First-principles data

RbAu (Pm-3m), share: 50 by HSE06 with 50% exact exchange → band gap calculated using HSE06 with 50% Hartree–Fock exchange 0.40 eV